Computed values

r2SCAN+D3(BJ) run on Bi4Sb2Se3Te6 (P3m1), V_{Bi}⁰ defect (site 1 of 4), simulation box of 45 atoms (remark: doubtful: the moment doesn't fit the electron count, so bands are partly filled on this k-mesh) finished: total spin magnetic moment of the cell = 1.444 Bohr magnetons, maximum site-projected spin moment = 0.340 Bohr magnetons
r2SCAN+rVV10 run on ordered Ba0.5Sr0.5Ga2O4 (Imm2), Sn_{Ga} defect, 1 of 8 replaced finished: total spin magnetic moment of the cell = 1 Bohr magnetons, maximum site-projected spin moment = 0.159 Bohr magnetons
PBEsol run on M'-LuTaO4 (P2/c), Nb substituting for Lu, 1 in 4 (remark: doubtful: it relaxed to a cell whose proportions differ from the given one's by over 8%) finished: total spin magnetic moment of the cell = 1.999 Bohr magnetons, maximum site-projected spin moment = 1.213 Bohr magnetons
r2SCAN+D3(BJ) run on NbSr2N3 (C2/c), Si_{N} defect (site 3 of 4), 1 of 12 replaced finished: total spin magnetic moment of the cell = 1 Bohr magnetons, maximum site-projected spin moment = 0.226 Bohr magnetons
DD-r2SCANH run on ordered InCl0.25I0.75 (Cmmm), Cd_{In} defect (next to 1 Cl and 5 I), 1 of 16 replaced finished: total spin magnetic moment of the cell = 1 Bohr magnetons, maximum site-projected spin moment = 0.357 Bohr magnetons
HSE06 run on Pb6SnSe2Te5 (I4mm), As substituting for Te (site 1 of 5), 20% As (remark: doubtful) finished: total spin magnetic moment of the cell = 0.111 Bohr magnetons, maximum site-projected spin moment = 0.030 Bohr magnetons
HSE06 run on ordered Ga1.5Al1.5N2P (P-4m2), C_{P} defect, 1 of 8 replaced (remark: doubtful) finished: total spin magnetic moment of the cell = 0.000 Bohr magnetons, maximum site-projected spin moment = 0.000 Bohr magnetons
PBEsol run on SnZnCu2O4 (C2/m), V_{Zn}⁰ defect, simulation box of 32 atoms finished: total spin magnetic moment of the cell = 2 Bohr magnetons, maximum site-projected spin moment = 0.194 Bohr magnetons
optPBE-vdW run on Cs5CuAs2 (R-3m), Ba substituting for Cs (14-fold site), 1 in 20 (remark: doubtful: the moment doesn't fit the electron count, so bands are partly filled on this k-mesh) finished: total spin magnetic moment of the cell = 0.750 Bohr magnetons, maximum site-projected spin moment = 0.038 Bohr magnetons
r2SCAN run on Sn2CN2O (Pccn), Br_{O} defect, 1 of 8 replaced finished: total spin magnetic moment of the cell = 1 Bohr magnetons, maximum site-projected spin moment = 0.070 Bohr magnetons
AM05 run on scheelite-type WBaO4, Ag_{W} defect, 1 of 8 replaced finished: total spin magnetic moment of the cell = 3 Bohr magnetons, maximum site-projected spin moment = 0.513 Bohr magnetons
HSE06 run on Au5Rb7O2 (Immm), N_{O} defect, 1 of 4 replaced finished: total spin magnetic moment of the cell = 1 Bohr magnetons, maximum site-projected spin moment = 0.535 Bohr magnetons
r2SCAN+rVV10 run on CoOsBaO6 (P312), Ba_{i}⁰ defect, simulation box of 27 atoms finished: total spin magnetic moment of the cell = 3 Bohr magnetons, maximum site-projected spin moment = 0.887 Bohr magnetons
HSE06 run on BaMg2FeH8 (P-3m1), Ga substituting for Mg, 1 in 6 (remark: doubtful) finished: total spin magnetic moment of the cell = 0.000 Bohr magnetons, maximum site-projected spin moment = 0.000 Bohr magnetons
DD-PBE0 run on LiKS (P63/mmc), Cl_{S} defect, 1 of 8 replaced (remark: doubtful) finished: total spin magnetic moment of the cell = 0.500 Bohr magnetons, maximum site-projected spin moment = 0.006 Bohr magnetons
r2SCAN+D3(BJ)-ATM run on Cd3AsCl2Br (Pm), Te_{Cl} defect (2-fold site), 1 of 8 replaced finished: total spin magnetic moment of the cell = 0.999 Bohr magnetons, maximum site-projected spin moment = 0.540 Bohr magnetons